| compound | space group | method | cell volume per atom [Å³/atom] |
|---|---|---|---|
| orthorhombic V3FeCo4 | Amm2, orthorhombic | r²SCAN | 12 |